{"compound": "Tl3InH4S4", "space_group": "P1", "method": "rVV10", "remark": "doubtful: the cell and its end members may not have kept one structure", "energy of mixing from InHS and TlHS in the P-1 structure [meV/atom]": -7.438}